WC run on MgLaPd2Al (P4/nmm) finished: density of states N(E) averaged over approximately EF ± 0.2 eV = 0.616 states/eV per atom
DFT (r2SCAN) run on Au2 Ga1 La1 Sn1 (100) surface (P4/nmm, no. 129), 4.5 Å thin film finished: density of states N(E) averaged over approximately EF ± 0.2 eV = 0.624 states/eV per atom
vdW-DF-cx run on Pd4 Ti1 (110) surface (I4/m, no. 87), 8.7 Å thin film finished: density of states N(E) averaged over approximately EF ± 0.2 eV = 0.742 states/eV per atom
DFT (PBEsol) run on C2 Ta1 W1 (P-6m2, no. 187) finished: density of states N(E) averaged over approximately EF ± 0.2 eV = 0.424 states/eV per atom
hybrid DFT (HSE06) run on TiVMoCo (P4mm), (110) surface, 10.6 Å film finished: density of states N(E) averaged over approximately EF ± 0.2 eV = 0.502 states/eV per atom
r2SCAN+rVV10+SOC run on Hf1 Mo1 N1 (100) surface (P4/nmm, no. 129), 9.5 Å thin film finished: density of states N(E) averaged over approximately EF ± 0.2 eV = 0.548 states/eV per atom
rev-vdW-DF2 run on NbW2 (P-3m1) finished: density of states N(E) averaged over approximately EF ± 0.2 eV = 0.453 states/eV per atom, mean Fermi velocity ⟨vF⟩ = 7.897 10⁵ m/s
AM05 run on Al1 Au1 Hf1 (P-62m, no. 189) finished: density of states N(E) averaged over approximately EF ± 0.2 eV = 0.350 states/eV per atom
hybrid DFT (HSE06) run on Co1 Ni2 Pt1 (I-4m2, no. 119) finished: density of states N(E) averaged over approximately EF ± 0.2 eV = 0.473 states/eV per atom, spin polarisation near the Fermi level = -60.16 %, maximum spin magnetic moment on a single atom = 2.254 Bohr magnetons
hybrid DFT (HSE06) run on ordered Hf0.4Zr0.4Ti0.2N (110) surface (I4mm, no. 107), 4.5 Å thin film finished: density of states N(E) averaged over approximately EF ± 0.2 eV = 0.374 states/eV per atom
DFT-LDA run on Hf1 Ni1 Ru1 Si2 (100) surface (I-4m2, no. 119), 3.8 Å thin film finished: density of states N(E) averaged over approximately EF ± 0.2 eV = 0.450 states/eV per atom
DFT-LDA run on Pt3 Zn2 (P4/mmm, no. 123) finished: density of states N(E) averaged over approximately EF ± 0.2 eV = 0.466 states/eV per atom
DFT-LDA run on Al1 Cu1 Ni1 (001) surface (Cmcm, no. 63), 3.8 Å thin film (remark: doubtful) finished: density of states N(E) averaged over approximately EF ± 0.2 eV = 0.553 states/eV per atom
r2SCAN+SOC run on TiRh3 (Pm-3m), (111) surface, 11.0 Å film finished: density of states N(E) averaged over approximately EF ± 0.2 eV = 0.949 states/eV per atom
hybrid DFT (HSE06) run on Ta4W2Mo3 (P-3m1), (10-10) surface, 15.6 Å film finished: density of states N(E) averaged over approximately EF ± 0.2 eV = 0.626 states/eV per atom
hybrid DFT (HSE06) run on Mg5Rh4Ga2 (P-1), (001) surface, 22.4 Å film finished: density of states N(E) averaged over approximately EF ± 0.2 eV = 0.269 states/eV per atom
hybrid DFT (HSE06) run on Al6 Cu2 Ru1 (0001) surface (P-3m1, no. 164), 10.2 Å thin film finished: density of states N(E) averaged over approximately EF ± 0.2 eV = 0.376 states/eV per atom
DFT (r2SCAN) run on Ag1 Mg1 Pd1 Sr1 (11-20) surface (R3m, no. 160), 11.5 Å thin film finished: density of states N(E) averaged over approximately EF ± 0.2 eV = 0.424 states/eV per atom
MGGAC run on Fe1 La1 Ru1 Si2 (I-4m2, no. 119) finished: density of states N(E) averaged over approximately EF ± 0.2 eV = 0.517 states/eV per atom
BLYP run on SrAgBi (R-3m), (11-20) surface, 7.5 Å film finished: density of states N(E) averaged over approximately EF ± 0.2 eV = 0.351 states/eV per atom
rMS-RPBEl run on Au1 Ba1 Mg1 (10-10) surface (P-62m, no. 189), 7.0 Å thin film finished: density of states N(E) averaged over approximately EF ± 0.2 eV = 0.700 states/eV per atom
HISS+SOC run on AuAl2, (311) film, about 13 Å thick, with Ga for the outermost Al finished: density of states N(E) averaged over approximately EF ± 0.2 eV = 0.358 states/eV per atom
vdW-DF run on Al5 Co4 Ta1 (P4/mmm, no. 123) finished: density of states N(E) averaged over approximately EF ± 0.2 eV = 0.485 states/eV per atom
DFT (r2SCAN) run on Ir4RhAl5 (P4/mmm), (110) surface, 6.3 Å film (remark: doubtful) finished: density of states N(E) averaged over approximately EF ± 0.2 eV = 0.442 states/eV per atom